Simulation summary

- BiMoS in C2/m: r2SCAN+rVV10 absorption cross section per particle volume (C_abs/V) for a small sphere immersed in water, 400 to 700 nm 11 μm²/μm³, absorption cross section per particle volume (C_abs/V) for a small sphere immersed in water, 700 to 1350 nm 3.8 μm²/μm³
- Ti2NbSi2 in P4/mbm: DFT (r2SCAN) bulk modulus 167 GPa
- Ta6NbW in Cmmm: DFT (r2SCAN) shear modulus G 65.5 GPa, modulus of elasticity 178 GPa, transverse contraction ratio 0.36, crystal density 16 g/cm^3, modulus of hydrostatic compression 210 GPa, universal anisotropy index A^U 0.00
- Y3InGe2 in Pnma: DFT (r2SCAN) average Bader volume of Y 18.5 Å^3, average Bader volume of In 28.4 Å^3, average Bader volume of Ge 32.8 Å^3
- HoAgPb in P63mc: DFT (r2SCAN) absorption cross section per particle volume (C_abs/V) for a small sphere immersed in water, 400 to 700 nm 12 μm²/μm³, absorption cross section per particle volume (C_abs/V) for a small sphere immersed in water, 700 to 1350 nm 2.8 μm²/μm³
- LaEu2Rh in Cmcm, 151Eu Mössbauer effect: DFT (r2SCAN) isomer shift (IS) at the Eu site relative to EuF3 -4.7 mm/s, Eu quadrupole coupling constant 7.54 mm/s, electric field gradient V_zz at Eu 6.00 ×10²¹ V/m², europium electric field gradient (EFG) asymmetry parameter 0.24
- CrF3·2H2O in P21/c: r2SCAN+U+rVV10 average Bader volume of Cr 7.5 Å^3, average Bader volume of O 15.3 Å^3, average Bader volume of H 1.4 Å^3, average Bader volume of F 13.8 Å^3
- W2CoIr in P4/mmm: DFT (r2SCAN) log-log slope of magnetic moment versus volume 5.38, modulus of hydrostatic compression 297 GPa
- Fe3Pd4Pt in Pmma: DFT (r2SCAN) μ_0M_s 1.16 T, spin polarization of the density of states at the Fermi level -38 %
- NbO in Pm-3m: DFT (r2SCAN) absorptive part of the interband relative permittivity at 3 eV 11, absorptive part of the interband relative permittivity at 5 eV 7.1
- ScRhInAl4 in P4/mmm: DFT (r2SCAN) Al quadrupolar coupling constant C_Q (absolute value) 14.8 MHz, highest nuclear quadrupole resonance frequency of aluminum 4.20 MHz
- ScHfSi2 in Amm2: DFT (r2SCAN) DOS at the Fermi level (SOC included) 0.37 per eV per atom, cohesive energy with SOC 5.68 eV per atom
- Cd2CP2O6Cl2·5H2O in P-1: r2SCAN+rVV10 shear modulus G 14.8 GPa, modulus of elasticity 38.0 GPa, transverse contraction ratio 0.28, crystal density 3.03 g/cm^3, modulus of hydrostatic compression 27.9 GPa, universal anisotropy index A^U 1.4
- K3GdNb2O8 in P-3m1: hybrid DFT (HSE06) calculated minimum vertical gap between the valence and conduction bands 5.89 eV
- Sr3GaAlSi2 in Imm2: DFT (r2SCAN) stiffness matrix element C11 121 GPa, stiffness matrix element C12 17.1 GPa, stiffness matrix element C13 21.9 GPa, stiffness matrix element C22 82.8 GPa, stiffness matrix element C23 24.0 GPa, stiffness matrix element C33 93.9 GPa
- ordered RbI0.625Br0.375 in R-3m: r2SCAN+rVV10 average volume per atom 45.4 Å^3/atom
- ScNiRh in Imma: DFT (r2SCAN) average Bader volume of Sc 10.8 Å^3, average Bader volume of Ni 14.0 Å^3, average Bader volume of Rh 19.5 Å^3
- TaP2Se6 in R3: r2SCAN+rVV10 unscreened plasma frequency 1.44 eV, rms electron group velocity at E_F 2.33 ×10⁵ m/s, product of resistivity and mean free path 57.4 ×10⁻¹⁶ Ω m², minimum plasma frequency 0.36 eV, largest principal value of ω_p 1.74 eV, ρ_0λ along the best axis 39.3 ×10⁻¹⁶ Ω m²
- Cs2NbSCl5 in I4mm: r2SCAN+rVV10 energy separation between the two highest valence bands 0.00 eV
- Ca4NiZn3 in Pmm2: DFT (r2SCAN) electric field gradient V_zz at Ni 1.65 ×10²¹ V/m², nickel electric field gradient (EFG) asymmetry parameter 0.60, Ni quadrupolar coupling constant C_Q (absolute value) 6.45 MHz, highest nuclear quadrupole resonance frequency of nickel 3.41 MHz
- TlUTe2Cl in P21/m: r2SCAN+rVV10 ΔE to next VB (same spin) 0.37 eV
- C10H10N2O8S2Zn in P-1: r2SCAN+rVV10 average electron effective mass 8.20 m_e
- NaCeF4 in I41/amd: r2SCAN+U ΔE_hull 30 meV per atom, crystal density 4.50 g/cm^3
- Ba3Pt4Bi4 in P-1: r2SCAN+rVV10 DOS at the Fermi level (SOC included) 0.54 per eV per atom